Calculated properties

Task: estimate the r2SCAN+rVV10 result for monoclinic C12H7CuN6O2 [P2_1].
Answer: volume 11.3 Å3/atom

Task: estimate the DFT-r2SCAN result for V3CrRh6 [P21/m].
Answer: volume 13.5 Å3/atom

Task: estimate the DFT-r2SCAN result for CaY2Ag2Al7 [R-3m].
Answer: volume 19.6 Å3/atom

Task: estimate the DFT-r2SCAN result for cubic Y4Fe7Ge6 [Im-3m].
Answer: volume 17.1 Å3/atom

Task: estimate the DFT-r2SCAN result for trigonal RbSrGaF6 [P312].
Answer: volume 19.0 Å3/atom

Q: What does DFT-r2SCAN give for Ca11Cu4In9 [Cmmm]?
A: The volume is 25.5 Å3/atom.

Task: estimate the DFT-r2SCAN result for tetragonal MgPdIn [I4mm].
Answer: volume 18.0 Å3/atom

Q: What does DFT-r2SCAN give for LiSc2Mg5 [I4/mmm]?
A: The volume is 22.5 Å3/atom.